Computed values

[r2SCAN meta-GGA] amorphous In-Ga-Zn oxide (In:Ga:Zn = 1:1:2), O atom (bonded to 1 In, 1 Ga and 1 Zn; 2.73 Å from the defect) at interstitial H (charge -1; as H on metal; nearest metals Ga at 1.6 Å, Ga at 2.4 Å, In at 2.4 Å, Zn at 2.5 Å and Zn at 3.2 Å) (remark: such values missed their lab check; a learned potential made the glass; usually not the lowest form at this charge): electric quadrupole coupling constant C_Q of the O-17 nucleus = 3.68 MHz, quadrupole asymmetry parameter η = 0.59
[LAK on r²SCAN geometries] amorphous GaZnO_x (Ga/Zn = 5/1), O atom (bonded to 1 Ga and 3 Zn; 3.66 Å from the defect) at interstitial H (charge +1; as a hydroxyl; nearest metals Ga at 2.5 Å, Zn at 2.6 Å, Ga at 2.8 Å, Ga at 3.4 Å and Zn at 3.5 Å) (remark: such values missed their lab check; a learned potential made the glass; includes a lasting rearrangement of the glass): electric quadrupole coupling constant C_Q of the O-17 nucleus = 3.67 MHz
[HSE06 on r²SCAN geometries] amorphous InZnO_x (In/Zn = 5/1), O atom (bonded to 3 In; 3.62 Å from the defect) at interstitial H (charge -1; as a hydroxyl; nearest metals Zn at 2.4 Å, Zn at 2.5 Å, In at 2.7 Å, In at 2.7 Å and In at 3.5 Å) (remark: such values missed their lab check; a learned potential made the glass; it may ionize in a larger cell; metals trap two of the electrons, and in HSE06 such forms are almost never as stable as charge +1; includes a lasting rearrangement of the glass): electric quadrupole coupling constant C_Q of the O-17 nucleus = 5.13 MHz
[r²SCAN with semicore states] amorphous InGaZnO_x (In/Ga/Zn molar ratio 1/4/1), O atom (bonded to 1 In and 1 Ga at 1.80 to 2.03 Å), defect-free, quenched sample 2 (remark: such values missed their lab check; a learned potential made the glass): electric quadrupole coupling constant C_Q of the O-17 nucleus = 5.14 MHz
[r²SCAN with semicore states] amorphous InGaZnO_x (In/Ga/Zn molar ratio 2/2/1), O atom (bonded to 1 In, 1 Ga and 1 Zn at 1.84 to 2.08 Å), defect-free, quenched sample 1 (remark: such values missed their lab check; a learned potential made the glass): electric quadrupole coupling constant C_Q of the O-17 nucleus = 4.81 MHz
[r2SCAN meta-GGA] amorphous InGaZnO4 (cooled at 3 K/ps), O atom (bonded to 2 In, 1 Ga and 1 Zn at 1.88 to 2.32 Å), defect-free, quenched sample 4 (remark: such values missed their lab check; a learned potential made the glass; the sign means little, as η is near 1): electric quadrupole coupling constant C_Q of the O-17 nucleus = 3.19 MHz, quadrupole asymmetry parameter η = 1
[HSE06 on r²SCAN geometries] amorphous InGaO_x (In/Ga = 1/5), O atom (bonded to 3 Ga; 2.60 Å from the defect) at an O vacancy holding one H (charge -1; as H on metal; the missing O was bonded to 3 Ga; nearest metals Ga at 1.9 Å, Ga at 2.0 Å, Ga at 2.6 Å, Ga at 3.2 Å and Ga at 3.4 Å) (remark: such values missed their lab check; a learned potential made the glass; metals trap two of the electrons, and in HSE06 such forms are almost never as stable as charge +1): electric quadrupole coupling constant C_Q of the O-17 nucleus = 5.28 MHz
[r2SCAN meta-GGA] amorphous InGaZnO_x (In/Ga/Zn molar ratio 5/1/6), O atom (bonded to 3 In and 1 Ga; 3.44 Å from the defect) at interstitial H (charge +1; as a hydroxyl; nearest metals Zn at 2.2 Å, Zn at 2.3 Å, Zn at 2.4 Å, In at 2.8 Å and In at 2.9 Å) (remark: such values missed their lab check; a learned potential made the glass): electric quadrupole coupling constant C_Q of the O-17 nucleus = 3.54 MHz, quadrupole asymmetry parameter η = 0.74
[LAK on r²SCAN geometries] amorphous InGaZnO_x (In/Ga/Zn molar ratio 10/1/1), O atom (bonded to 2 In and 1 Ga; to 2 In, 1 Ga and 1 Zn without the defect; 3.08 Å from the defect) at an O vacancy (charge 0; the missing O was bonded to 3 In; nearest metals In at 2.0 Å, In at 2.1 Å, In at 2.3 Å, In at 2.9 Å and Zn at 3.2 Å) (remark: such values missed their lab check; a learned potential made the glass; it may ionize in a larger cell): electric quadrupole coupling constant C_Q of the O-17 nucleus = 4.08 MHz
[HSE06 on r²SCAN geometries] amorphous InZnO_x (In/Zn = 1/1), O atom (bonded to 4 In; 2.27 Å from the defect) at interstitial H (charge -1; as a hydroxyl; nearest metals Zn at 2.2 Å, Zn at 2.4 Å, In at 2.6 Å, In at 2.6 Å and In at 2.7 Å) (remark: such values missed their lab check; a learned potential made the glass; metals trap two of the electrons, and in HSE06 such forms are almost never as stable as charge +1; includes a lasting rearrangement of the glass): electric quadrupole coupling constant C_Q of the O-17 nucleus = -2.22 MHz
[r2SCAN meta-GGA] Ga2O3 in the amorphous phase, O atom (bonded to 3 Ga; 2.41 Å from the defect) at interstitial H (charge -1; as H on metal; nearest metals Ga at 1.6 Å, Ga at 1.9 Å, Ga at 2.8 Å, Ga at 2.9 Å and Ga at 2.9 Å) (remark: such values missed their lab check; a learned potential made the glass; usually not the lowest form at this charge): electric quadrupole coupling constant C_Q of the O-17 nucleus = 5.84 MHz, quadrupole asymmetry parameter η = 0.50
[r2SCAN meta-GGA] amorphous GaZnO_x (Ga/Zn = 1/5), O atom (bonded to 1 Ga and 3 Zn; 3.20 Å from the defect) at interstitial H (charge -1; as H on metal; nearest metals Zn at 1.6 Å, Zn at 1.8 Å, Zn at 2.6 Å, Ga at 2.9 Å and Zn at 3.2 Å) (remark: such values missed their lab check; a learned potential made the glass; usually not the lowest form at this charge): electric quadrupole coupling constant C_Q of the O-17 nucleus = 2.59 MHz, quadrupole asymmetry parameter η = 0.60
[r2SCAN meta-GGA] amorphous InZnO_x (In/Zn = 1/3), O atom (bonded to 1 In and 2 Zn; 1.75 Å from the defect) at interstitial H (charge +1; as a hydroxyl; nearest metals Zn at 2.5 Å, In at 2.6 Å, Zn at 2.6 Å, Zn at 2.6 Å and Zn at 2.6 Å) (remark: such values missed their lab check; a learned potential made the glass): electric quadrupole coupling constant C_Q of the O-17 nucleus = 2.95 MHz, quadrupole asymmetry parameter η = 0.54
[LAK on r²SCAN geometries] amorphous InGaZnO_x (In/Ga/Zn molar ratio 1/3/2), O atom (bonded to 2 Ga and 1 Zn; to 1 Ga and 2 Zn without the defect; 2.62 Å from the defect) at an O vacancy holding one H (charge -1; as H on metal; the missing O was bonded to 1 In, 1 Ga and 1 Zn; nearest metals Zn at 1.5 Å, Ga at 1.6 Å, In at 2.4 Å, Ga at 3.1 Å and Zn at 3.3 Å) (remark: such values missed their lab check; a learned potential made the glass; the structure isn't a minimum in HSE06; metals trap two of the electrons, and in HSE06 such forms are almost never as stable as charge +1): electric quadrupole coupling constant C_Q of the O-17 nucleus = 5.38 MHz
[LAK on r²SCAN geometries] amorphous InZnO_x (In/Zn = 2/1), O atom (bonded to 1 In and 3 Zn; 3.89 Å from the defect) at an O vacancy (charge +2; the missing O was bonded to 1 In and 3 Zn; nearest metals Zn at 2.0 Å, Zn at 2.0 Å, Zn at 2.3 Å, In at 2.7 Å and In at 3.3 Å) (remark: such values missed their lab check; a learned potential made the glass): electric quadrupole coupling constant C_Q of the O-17 nucleus = -1.02 MHz
[LAK on r²SCAN geometries] amorphous InGaZnO_x (In/Ga/Zn molar ratio 4/1/1), O atom (bonded to 3 In and 1 Ga; 2.98 Å from the defect) at an O vacancy (charge +2; the missing O was bonded to 3 In and 1 Ga; nearest metals In at 2.2 Å, In at 2.4 Å, Ga at 2.6 Å, In at 2.8 Å and In at 3.8 Å) (remark: such values missed their lab check; a learned potential made the glass): electric quadrupole coupling constant C_Q of the O-17 nucleus = 2.14 MHz
[HSE06 on r²SCAN geometries] amorphous InGaO_x (In/Ga = 1/1), O atom (bonded to 2 In and 1 Ga at 1.83 to 2.17 Å), defect-free, quenched sample 3 (remark: such values missed their lab check; a learned potential made the glass): electric quadrupole coupling constant C_Q of the O-17 nucleus = 5.06 MHz
[LAK on r²SCAN geometries] amorphous InGaZnO_x (In/Ga/Zn molar ratio 2/1/1), O atom (bonded to 3 In; 2.89 Å from the defect) at interstitial H (charge -1; as a hydroxyl; nearest metals Zn at 2.4 Å, Ga at 2.9 Å, In at 2.9 Å, In at 2.9 Å and In at 3.0 Å) (remark: such values missed their lab check; a learned potential made the glass; it may ionize in a larger cell; metals trap two of the electrons, and in HSE06 such forms are almost never as stable as charge +1): electric quadrupole coupling constant C_Q of the O-17 nucleus = 5.93 MHz
[HSE06 on r²SCAN geometries] amorphous In-Ga-Zn oxide (In:Ga:Zn = 3:1:2), O atom (bonded to 1 In and 3 Zn at 1.95 to 2.09 Å), defect-free, quenched sample 2 (remark: such values missed their lab check; a learned potential made the glass): electric quadrupole coupling constant C_Q of the O-17 nucleus = 3.36 MHz
[r2SCAN meta-GGA] amorphous InGaZnO_x (In/Ga/Zn molar ratio 1/1/4), O atom (bonded to 1 In and 3 Zn at 1.85 to 2.20 Å), defect-free, quenched sample 2 (remark: such values missed their lab check; a learned potential made the glass): electric quadrupole coupling constant C_Q of the O-17 nucleus = 1.87 MHz, quadrupole asymmetry parameter η = 0.49
[LAK on r²SCAN geometries] amorphous In-Ga oxide (In:Ga = 2:1), O atom (bonded to 4 In at 2.08 to 2.32 Å), defect-free, quenched sample 2 (remark: such values missed their lab check; a learned potential made the glass): electric quadrupole coupling constant C_Q of the O-17 nucleus = -1.86 MHz
[r2SCAN meta-GGA] In2O3 in the amorphous phase, O atom (bonded to 3 In; 3.19 Å from the defect) at interstitial H (charge -1; as a hydroxyl; nearest metals In at 2.7 Å, In at 2.8 Å, In at 2.9 Å, In at 3.0 Å and In at 3.1 Å) (remark: such values missed their lab check; a learned potential made the glass; it may ionize in a larger cell; metals trap two of the electrons, and in HSE06 such forms are almost never as stable as charge +1): electric quadrupole coupling constant C_Q of the O-17 nucleus = 3.24 MHz, quadrupole asymmetry parameter η = 0.36
[HSE06 on r²SCAN geometries] amorphous GaZnO_x (Ga/Zn = 2/1), O atom (bonded to 1 Ga and 2 Zn; 2.25 Å from the defect) at an O vacancy holding one H (charge -1; as H on metal; the missing O was bonded to 2 Ga and 1 Zn; nearest metals Ga at 1.4 Å, Zn at 1.5 Å, Ga at 2.1 Å, Zn at 3.1 Å and Ga at 3.3 Å) (remark: such values missed their lab check; a learned potential made the glass; metals trap two of the electrons, and in HSE06 such forms are almost never as stable as charge +1): electric quadrupole coupling constant C_Q of the O-17 nucleus = 4.65 MHz